Computed values

FeLa$_3$C$_3$ (Cmcm) | r²SCAN | net spin moment: 0.23 Bohr magnetons per atom
HfCoNiIn (F-43m) | AM05 | net spin moment: 0.00 Bohr magnetons per atom
RuVTe$_3$ (R$\bar{3}$) | r²SCAN | net spin moment: 0.36 Bohr magnetons per atom
Ti5Co4Cu (P4/mmm) | r²SCAN | net spin moment: 0.27 Bohr magnetons per atom
GaCuMn, slab model of the (11$\bar{2}$0) surface, roughly 8 Å in thickness, outermost Cu sites occupied by Ag | HISS | net spin moment: 1.36 Bohr magnetons per atom
Ga$_4$Mn$_3$(10$\bar{1}$1) surface (R$\bar{3}$m), 7.1-Å-thick slab | HISS | net spin moment: 1.72 Bohr magnetons per atom
Pt$_5$FePd (Cm) | GGA-PBEsol | net spin moment: 0.63 Bohr magnetons per atom
AlMn$_2$B$_2$ MAB phase | optPBE-vdW | net spin moment: 0.11 Bohr magnetons per atom
Rb2RuCl5Br (I4mm), (100) surface, 14.1 Å film | WC | net spin moment: 0.22 Bohr magnetons per atom
In$_4$MnMgS$_8$ (R3m) | HSE | net spin moment: 0.36 Bohr magnetons per atom
Pt$_5$Cr (Cm) | MS-PBEl | net spin moment: 0.46 Bohr magnetons per atom
VO(001) surface (P4/nmm), 8.9-Å-thick slab | mBEEF | net spin moment: 0.82 Bohr magnetons per atom
FeIr2Rh (I-4m2), (100) surface, 5.6 Å film | BEEF-vdW | net spin moment: 0.91 Bohr magnetons per atom
FeCoNi, (001) film, about 11 Å thick (on the ordered crystal's own axes) | GGA-PBEsol | net spin moment: 1.64 Bohr magnetons per atom
UCoSn (P-62m), (10-10) surface, 12.0 Å film | DFT-LDA | net spin moment: 0.65 Bohr magnetons per atom
FeMn$_4$Ta$_5$(101) surface (P4/mmm), 8.9-Å-thick slab | GGA-PBEsol (remark: doubtful) | net spin moment: 0.43 Bohr magnetons per atom
Fe$_4$NbB$_2$(100) surface (Cmmm), 8.4-Å-thick slab | r²SCAN | net spin moment: 1.27 Bohr magnetons per atom
FeTaSi(100) surface (Pnma), 9.2-Å-thick slab | GGA-PBEsol | net spin moment: 0.14 Bohr magnetons per atom
FeCrV (P4/nmm) | GGA-PBEsol | net spin moment: 0.46 Bohr magnetons per atom
FeCoSi (Pnma), (010) surface, 3.7 Å film | GGA-PBEsol | net spin moment: 1.14 Bohr magnetons per atom
MnCo2Al (Fm-3m), (110) surface, 8.0 Å film | BEEF-vdW | net spin moment: 1.09 Bohr magnetons per atom
InCo$_2$Hf$_2$, slab model of the (100) surface, around 7 Å in thickness, indices relative to the ordered structure's axes, outermost Co exchanged for Mn | HSEsol | net spin moment: 0.81 Bohr magnetons per atom
Fe$_2$Ti$_4$As$_3$(010) surface (Amm2), 5.5-Å-thick slab | r²SCAN (remark: doubtful) | net spin moment: 0.41 Bohr magnetons per atom
Al$_2$MnV(110) surface (F$\bar{4}$3m), 12.4-Å-thick slab | GGA-PBEsol | net spin moment: 0.14 Bohr magnetons per atom